Computed values

With PET-MAD-S 1.6 (machine-learned potential), we obtain for ZnZr4Sb (P4/mcc, No. 124) (remark: without LO-TO splitting) a highest phonon wavenumber at q = 0 (without LO–TO splitting) of 249 cm⁻¹. Calculations on Sr6Te2SeI6 (C2/m, No. 12) with r2SCAN+D3(BJ) yield a V/N of 41.0 Å³ per atom. With r2SCAN, we obtain for a zinc atom occupying a tin lattice site (Zn_Sn) in Sn2Ir (Fm-3m, No. 225) (1 in every 16 substituted) an a-axis length of 6.340 Å, an average distance from the dopant site to its 4 nearest neighbors of 2.767 Å and a relative variation of the volume per atom of -1.003 %. Calculations on a bismuth atom occupying a vanadium lattice site (Bi_V) in VSi2 (vanadium disilicide) (P3212, No. 153) (1 in every 9 substituted) with r2SCAN+SOC (remark: doubtful: it includes the strain energy of another functional's geometry) yield an energy of substitution of 7.92 eV. With HSE06, we obtain for the (11-20) surface of TaRuGe (P-6m2) (4.3 Å film) a calculated VBM–CBM gap of 0.00 eV. With PET-OMat-S (machine-learned potential), we obtain for Zn2Ba3Ge4 (C2/m, No. 12) a B0 of 40 GPa. With WC, we obtain for a (100) slab of Rh5Ti (Cmmm, No. 65) (7.6 Å thick) an electronic DOS in a window of about ±0.2 eV centered on the Fermi energy of 1.355 states/eV per atom. With PBEsol, we obtain for the (11-20) surface of Cd4HgSTe4 (R3m) (9.0 Å film) a CBM depth below vacuum of 4.09 eV. Calculations on a (11-20)-oriented slab of BiGa4In (about 7 Å thick, with tin in place of the outermost gallium) with HSE06 yield a work function Φ of 3.73 eV. Calculations on CoIr2 (C2/m, No. 12) with r2SCAN+rVV10 yield an electronic DOS in a window of about ±0.2 eV centered on the Fermi energy of 0.960 states/eV per atom, a degree of spin polarisation around EF of -1.51 % and a largest single-site spin moment (m_max) of 2.048 μ_B. Calculations on Ga substituting for In (next to 2 N and 2 P) in In3NP2 (I-4m2) (1 in 15) with SevenNet-0 (machine-learned potential) yield an energy of substitution of -0.47 eV. Calculations on a (11-20) slab of Au2Pd (R-3m, No. 166) (8.5 Å thick) with MS-PBEl yield a work function Φ of 4.89 eV. With r2SCAN, we obtain for Y5LaC3Se3 (Cm, No. 8) an average distance d_avg from Y to the 3 nearest atoms of 2.569 Å and an average distance d_avg from La to the 3 nearest atoms of 2.674 Å. Calculations on Pb14PtPd5 (I4mm, No. 107) with EAM (force field) yield a V/N of 27.4 Å³ per atom. Calculations on Ta2AlLaO8 (P2, No. 3) with SevenNet-l3i5+D3(BJ) (machine-learned potential) yield an E_form of -3.01 eV per atom. Calculations on an ultrathin sheet of SbVS4 (P2/m, No. 10) (thickness of 3 layers) with LDA (remark: doubtful) yield an electronic DOS in a window of about ±0.2 eV centered on the Fermi energy of 0.344 states/eV per atom.